Computed values

In7AlAs3Sb5 (P3m1, no. 156), Sn_{Al}, 1 of 4 replaced by MACE-MPA-0 (machine-learned potential) => ΔE_sub 0.21 eV
Cu3Zn (Pm-3m), (111) surface, 4.2 Å film by LDA (VWN) (remark: doubtful: it includes the strain energy of another functional's geometry) => surface energy 1.61 J m⁻²
Au8Ag3Ga2 (Cmmm, no. 65), neutral Au_{i}, 26-atom supercell, referenced to the pure elements by r2SCAN => E_f -0.33 eV
BaCaZnAs2 (110) surface (Cmc2_1, no. 36), 12.5 Å thick film by HSE06 => valence band maximum below the vacuum level 3.13 eV
La4Zn2In (0001) surface (R-3m, no. 166), 8.4 Å thick film by HSE06 => E_vac − EF 2.30 eV
purple plague (AuAl2) (Fm-3m) by HSE03 => density of states N(E) averaged over approximately EF ± 0.4 eV 0.271 states/eV per atom
Au3In5Sn, thin film exposing the (010) face, parent-cubic {110} orientation, thickness of about 14 Å, with replacement of the outermost indium by aluminum by HSE06 => density of states N(E) averaged over approximately EF ± 0.2 eV 0.325 states/eV per atom
Ca4Se3 (10-11) surface (R-3m, no. 166), 3.5 Å thick film by SevenNet-l3i5 (machine-learned potential) => surface energy 0.45 J m⁻²
CdSnSb2, thin film exposing the (110) face, approximately 14 Å thick, with P on the outermost Sb sites by PBEsol => calculated band-gap energy 0.23 eV
Mg2AuZn3 (R-3m, no. 166), Cd_{Mg}, 1 of 8 replaced by LDA (remark: doubtful: it includes the strain energy of another functional's geometry) => ΔE_sub 0.52 eV
Cs2AgVS4 (Fddd, no. 70), Sn_{V}, dopant: Sn, 25% by PBEsol => unit-cell parameter a 5.863 Å, b 13.82 Å, lattice constant c 24.08 Å, average distance from the impurity site to the 4 nearest atoms 2.400 Å, relative change in volume per atom 2.012 %
GeSi8C (11-20) surface (R3m, no. 160), 7.4 Å thick film by optB88-vdW => density of states N(E) averaged over approximately EF ± 0.2 eV 0.227 states/eV per atom
CaCuSb (P63/mmc) by mBEEF => density of states N(E) averaged over approximately EF ± 0.4 eV 0.163 states/eV per atom
BaSrTiSe4 (P2_1/m, no. 11), Zr_{Ti}, 1 of 4 replaced by PBEsol => ΔE_sub -0.09 eV
SrInSn4 (Immm), (010) surface, 14.0 Å film by r2SCAN => calculated band-gap energy 0.00 eV
Sn3ReSe8 (Cm, no. 8) by TASK => density of states N(E) averaged over approximately EF ± 0.4 eV 0.274 states/eV per atom